Calculated properties

NbAg3 intermetallic (space group #221) | DFT-PBE | V/N 18.3 Å³ per atom